First-principles data

L12 Ni3Sn (Pm-3m) | RPA@r2SCAN | formation energy: -0.21 eV/atom; vs experiment: Ni3Sn (P63/mmc): formation enthalpy -97.3 kJ/mol (298 K)
Ca2 N2 Ni1 (No. 139) | optB88-vdW (remark: doubtful: it includes the strain energy of another functional's geometry) | formation energy: -1.08 eV/atom
Ag1 Li2 Na1 O4 Zr1 (No. 8) | r2SCAN+D3(BJ)-ATM (remark: doubtful: it includes the strain energy of another functional's geometry) | formation energy: -2.22 eV/atom
Al1 Mg1 Zn1 (No. 216) | PET-OMAD-S (machine-learned potential) | formation energy: 0.03 eV/atom
Al1 C4 Hf2 Ta1 (No. 47) | LDA | formation energy: -0.54 eV/atom
As1 Cu1 Ga1 Zn4 (No. 123) | HSE06 | formation energy: 0.01 eV/atom
Br4 Cs1 O1 V1 (No. 5) | HSE06 | formation energy: -1.52 eV/atom
Ag1 Au1 O2 Pb1 (No. 15) | LDA (remark: doubtful: it includes the strain energy of another functional's geometry) | formation energy: -0.60 eV/atom
Hf1 Na2 O6 Se1 (No. 148) | GGA-PBEsol | formation energy: -1.88 eV/atom
NiCuSn4 (P4/mmm) | TM | formation energy: -0.16 eV/atom
Ag1 Cs1 K1 Sb1 (No. 11) | rev-vdW-DF2 | formation energy: -0.41 eV/atom
C1 Cu3 (No. 167) | r²SCAN | formation energy: 0.60 eV/atom
Nb1 Pt3 (No. 221) | optPBE-vdW | formation energy: -0.52 eV/atom
BaSrSe2O6 (R-3) | r2SCAN+D4 | formation energy: -2.00 eV/atom
Pd2 Ti3 (No. 139) | PET-MAD-S 1.6 (machine-learned potential) | formation energy: -0.44 eV/atom
H1 I1 Te1 Zr1 (No. 160) | LDA | formation energy: -1.11 eV/atom
Ru2 Sc3 Tl1 (No. 123) | PET-OMAD-S (machine-learned potential) | formation energy: -0.54 eV/atom
Al3 As1 Ga1 P2 Sb1 (No. 8) | HSE06 | formation energy: -0.50 eV/atom
KRbCl2F2 (Cmcm) | r2SCAN+D4 | formation energy: -2.04 eV/atom
Mg1 Se4 Tl2 (No. 166) | r2SCAN+D3(BJ) | formation energy: -0.59 eV/atom
Nb2 O8 Sn1 Sr1 (No. 12) | LDA (remark: doubtful: it includes the strain energy of another functional's geometry) | formation energy: -2.77 eV/atom
Cu1 Hf5 (No. 123) | HSE06 | formation energy: 0.00 eV/atom
Cl3 Cs1 (No. 166) | GGA-PBEsol | formation energy: -1.14 eV/atom
Zr3S4Te2 (P-3m1) | N12 (remark: doubtful: it includes the strain energy of another functional's geometry) | formation energy: -1.22 eV/atom